According to DFT (PBEsol), hexagonal Mg3BN3 (+0.75% biaxial strain in the (0001) plane) has a lowest zone-center optical phonon frequency (negative if imaginary) of 48.57 1/cm. At the MACE-MPA-0+D3(BJ) (machine-learned potential) level, ZnAg2GeS3Te (Cm, No. 8) (on the lattice of Ag2ZnSnS3Te) shows a lowest zone-center optical phonon frequency (negative if imaginary) of 42.09 1/cm. According to DFT (PBEsol), ZrAuZn4 (P6/mmm) (-0.8% biaxial strain in the (11-20) plane) has a lowest zone-center optical phonon frequency (negative if imaginary) of 69.16 1/cm. At the PET-OMAD-S (machine-learned potential) level, CuSiAsS (R3m) shows a lowest zone-center optical phonon frequency (negative if imaginary) of 66.01 1/cm, an average lattice thermal conductivity at 300 K of 13.16 W/mK, a lattice thermal conductivity perpendicular to the c axis at 300 K of 14.46 W/mK, a lattice thermal conductivity κ_L along c at 300 K of 10.56 W/mK and a directionally averaged lattice thermal conductivity at 300 K without isotope scattering of 13.32 W/mK.